Computed values

compound, case, functional, remark, migration barrier of the pair of substitutional Sn and a vacancy on Rh sites (along [-101]) [eV], migration barrier of the pair of substitutional Sn and a vacancy on Rh sites (along [1-21]) [eV]
Sn diffusion along the Rh(111)/Ti-terminated TiN(111) coincidence interface, "surface cell ratio 16:13, misorientation 13.9°, ε1 = -0.4% and ε2 = -0.4% in TiN", RPBE, "the same calculation in r2SCAN missed its lab check; an idealized interface; metastable, as the host can rebuild around the defect", 1.77, 1.77